{"compound": "Pt2RuTa", "space_group": "P4/mmm", "method": "r²SCAN", "Ta-5d N(EF) per eV per Ta atom": 0.22, "Ru-4d N(EF) per eV per Ru atom": 1.02, "Pt-5d N(EF) per eV per Pt atom": 0.61}
{"compound": "AlPt6Ni5", "space_group": "C2/m", "method": "r²SCAN", "Ni-3d N(EF) per eV per Ni atom": 1.05, "Pt-5d N(EF) per eV per Pt atom": 0.42, "Al-3p N(EF) per eV per Al atom": 0.17}
{"compound": "Ni2ZrSi2", "space_group": "I4/mmm", "method": "r²SCAN", "Zr-4d N(EF) per eV per Zr atom": 0.78, "Ni-3d N(EF) per eV per Ni atom": 0.60, "Si-3p N(EF) per eV per Si atom": 0.19}
{"compound": "BiIrTi6", "space_group": "Pm-3", "method": "r²SCAN", "Ti-3d N(EF) per eV per Ti atom": 1.22, "Ir-5d N(EF) per eV per Ir atom": 0.30, "Bi-6s N(EF) per eV per Bi atom": 0.007, "Bi-6p N(EF) per eV per Bi atom": 0.13}